First-principles data

Pbcn BiVO4(010) on Pna21 MgGeN2(010) was studied in r2SCAN+rVV10 with HSE06 band edges (remark: this method missed its lab check), where its valence band offset Ev(film) − Ev(substrate) equals -0.35 eV and its conduction band offset Ec(film) − Ec(substrate) equals -1.13 eV.
Within r2SCAN+rVV10 with HSE06 band edges, cubic GaP (100) covered by tetragonal ZnGeP2 (100), coincidence cell 2 (remark: not checked against measurements) is found to have a valence band offset Ev(film) − Ev(substrate) of 0.11 eV.
pyrite-type PtAs2 (100) covered by cubic CdS (100) was studied in r2SCAN+rVV10 with HSE06 band edges, where its valence band offset Ev(film) − Ev(substrate) equals -1.54 eV and its conduction band offset Ec(film) − Ec(substrate) equals -0.07 eV.
Within r2SCAN+rVV10 with HSE06 band edges, cubic Ge (110) covered by orthorhombic FeSe2 (101) is found to have a valence band offset Ev(film) − Ev(substrate) of -0.75 eV and a conduction band offset Ec(film) − Ec(substrate) of 0.14 eV.
tetragonal CuInS2 (101) covered by tetragonal ZnSnP2 (101), coincidence cell 2 was studied in HSE06 (remark: this method missed its lab check), where its valence band offset Ev(film) − Ev(substrate) equals 0.33 eV.
Within r2SCAN+rVV10, tetragonal CdSnP2 (100) covered by chalcopyrite MgGeAs2 (001), coincidence cell 3 (remark: not checked against measurements) is found to have a valence band offset Ev(film) − Ev(substrate) of 0.15 eV.
Within r2SCAN+rVV10 with HSE06 band edges, P4/nmm Bi2OS2(001) on I4/mcm AgAuF4(100) is found to have a valence band offset Ev(film) − Ev(substrate) of 1.59 eV and a conduction band offset Ec(film) − Ec(substrate) of -0.05 eV.
I-42d ZnGeP2(101) on I-42d CuAlSe2(101), fit 2 was studied in r2SCAN+rVV10 with HSE06 band edges (remark: this method missed its lab check), where its valence band offset Ev(film) − Ev(substrate) equals 0.40 eV and its conduction band offset Ec(film) − Ec(substrate) equals -0.04 eV.
cubic Si (111) covered by tetragonal Dy2O2Te (101) was studied in r2SCAN+rVV10 with HSE06 band edges (remark: 4f levels left out; this method missed its lab check), where its valence band offset Ev(film) − Ev(substrate) equals -0.12 eV.
Within r2SCAN+rVV10, cubic CuI (100) covered by cubic GaSb (100), coincidence cell 2 (remark: not checked against measurements) is found to have a valence band offset Ev(film) − Ev(substrate) of -0.14 eV.
tetragonal InGaP2 (001) [zincblende (100)] covered by cubic GaP (100), coincidence cell 3 was studied in r2SCAN+rVV10 with HSE06 band edges (remark: not checked against measurements), where its valence band offset Ev(film) − Ev(substrate) equals -0.14 eV.
rhombohedral InF3 (10-14) covered by rhombohedral GeTe (11-20) was studied in r2SCAN+rVV10 with HSE06 band edges, where its valence band offset Ev(film) − Ev(substrate) equals 5.82 eV and its conduction band offset Ec(film) − Ec(substrate) equals -0.02 eV.
I-42d MgGeP2(101) on I-42d AgGaSe2(101), fit 3 was studied in r2SCAN+rVV10 with dielectric-dependent hybrid r2SCAN band edges (remark: this method missed its lab check), where its valence band offset Ev(film) − Ev(substrate) equals -0.09 eV.
Within r2SCAN+rVV10 with HSE06 band edges, orthorhombic FeSe2 (101) covered by orthorhombic MoO3 (100) is found to have a valence band offset Ev(film) − Ev(substrate) of -2.04 eV and a conduction band offset Ec(film) − Ec(substrate) of -0.39 eV.
monoclinic Cu2GeSe3 (010) covered by orthorhombic ZnAs (010) was studied in r2SCAN+rVV10 with HSE06 band edges, where its valence band offset Ev(film) − Ev(substrate) equals 0.00 eV and its conduction band offset Ec(film) − Ec(substrate) equals 0.48 eV.
Within r2SCAN+rVV10 with HSE06 band edges, orthorhombic Pb3O4 (100) covered by cubic C (110) (remark: this method missed its lab check) is found to have a valence band offset Ev(film) − Ev(substrate) of -0.01 eV and a conduction band offset Ec(film) − Ec(substrate) of 3.58 eV.